First-principles data

| compound | symmetry | measured | method | zone-center TO phonon frequency [1/cm] |
|---|---|---|---|---|
| rock-salt NaF | Fm-3m | zone-centre TO phonon 239 cm⁻¹ (table mostly at 300 K) | PET-OMat, harmonic, on a structure that the potential relaxed and DFT didn't | 228 |